DFT results

Formula; Symmetry; System; Functional; Remark; Result
Cu5 Mg1 Sc6; Cmmm; neutral vacancy on the scandium sublattice (next to 6 Cu, 2 Mg and 6 Sc), 36-site supercell; DFT (PBEsol); -; DOS near E_F (about ±0.4 eV) 0.869 states/eV per atom
MnAu2Al; P4/mmm; -; r2SCAN meta-GGA; not the ground state; "DOS near E_F (about ±0.4 eV) 0.380 states/eV per atom; spin polarization near E_F -24.70 %; maximum local spin moment 4.244 μB"
Co5IrPd6; P3m1; middle pair; BEEF-vdW; -; "DOS near E_F (about ±0.4 eV) 1.126 states/eV per atom; spin polarization near E_F -53.39 %; net μ_spin per cell 24.2 μB; maximum local spin moment 1.989 μB"
Pt1 Rh1 Sc1 Y1; P4mm; neutral yttrium antisite on the scandium site, 32-site supercell; r2SCAN meta-GGA; -; DOS near E_F (about ±0.4 eV) 0.514 states/eV per atom
Ga3 Hf1 Rh4; P4/mmm; neutral vacancy on the gallium sublattice (site 3 of 3), 32-site supercell; HSEsol; -; DOS near E_F (about ±0.4 eV) 0.221 states/eV per atom
Au2 Sn2 Zn3; P6₃/mmc; gallium substitutional on gold (11-fold site), 1 out of 12; r²SCAN+SOC; -; DOS near E_F (about ±0.4 eV) 0.308 states/eV per atom
AlB2-type hafnium diboride; P6/mmm; aluminum substitutional on hafnium, with 25% aluminum; DFT (PBEsol); -; DOS near E_F (about ±0.4 eV) 0.116 states/eV per atom
Mo1 Sb3 W1; Cm; -; SOGGA; -; "DOS near E_F (about ±0.4 eV) 0.482 states/eV per atom; mixing energy relative to Mo₂Sb₃ and W₂Sb₃ in the C2/m structure 1.716 meV atom⁻¹"
Al6 Co1 Cu2 Rh1; P3m1; neutral rhodium antisite on the aluminum site (next to 6 Al, 3 Co, 1 Cu and 1 Rh), 30-site supercell; DFT (PBEsol); -; DOS near E_F (about ±0.4 eV) 0.452 states/eV per atom
D024 TiPt3; P63/mmc; -; r2SCAN meta-GGA; -; DOS near E_F (about ±0.4 eV) 0.502 states/eV per atom
Ag2 Ga1 In1 Zn2; Pm; -; DFT (PBEsol); -; "DOS near E_F (about ±0.4 eV) 0.320 states/eV per atom; mixing energy relative to AgZnGa and AgZnIn in the P3m1 structure 4.723 meV atom⁻¹"
Zr2N2Te; P-3m1; Hf substituting for Zr, 1 in 12; HSE06 hybrid DFT; -; DOS near E_F (about ±0.4 eV) 0.078 states/eV per atom